Calculated properties

| compound | space group | theory | remark | result |
|---|---|---|---|---|
| Ru2HfGe2 | I4/mmm | r²SCAN | - | density 10.63 g/cm³; mean distance to the nearest neighbour 2.541 Å; lattice constant a 4.158 Å; lattice constant c 9.504 Å; mean distance from the Ru site to its 4 nearest neighbours 2.393 Å |
| FeCo2In3Ga | C2/m | r²SCAN | doubtful | density 8.450 g/cm³; mean distance to the nearest neighbour 2.632 Å; lattice constant a 6.182 Å; lattice constant b 8.581 Å; lattice constant c 5.261 Å; β of the conventional cell 124.1 ° |